r2SCAN predicts that an unsupported Ø 0.59 nm nanowire with [100] axial orientation, made of triniobium aluminide (Nb3Al) (Pm-3n) (wire stoichiometry Al2Nb6, 8 atoms in the 1D unit cell) (remark: not checked against measurements; magnetic here, unlike the bulk, perhaps spuriously) has an excess energy over the bulk crystal (0 K) of 1.771 eV/atom and an excess energy per nominal surface area (0 K) of 2.36 J/m².
r2SCAN predicts that a self-supporting film (orientation (100), thickness 1.13 nm) of hafnium mononitride (HfN) (Fm-3m) (thickness of 5 atomic planes) (remark: not checked against measurements) has an excess energy over the bulk crystal (0 K) of 0.211 eV/atom and an excess energy per nominal surface area (0 K) of 1.67 J/m².
r2SCAN predicts that a free-standing 1.69 nm thick (110) film of Al2Sc (Fd-3m) (13 atomic layers, both faces Al-terminated) (remark: not checked against measurements) has an excess energy over the bulk crystal (0 K, surplus atoms referred to Al metal) of 0.191 eV/atom and an excess energy per nominal surface area (0 K, surplus atoms referred to Al metal) of 1.44 J/m².
RPBE on rescaled r²SCAN geometries predicts that a free-standing 0.56 nm diameter [10-10] nanowire of Re (P63/mmc) (8 atoms per repeat) (remark: not checked against measurements) has an excess energy over the bulk crystal (0 K) of 2.026 eV/atom and an excess energy per nominal surface area (0 K) of 3.04 J/m².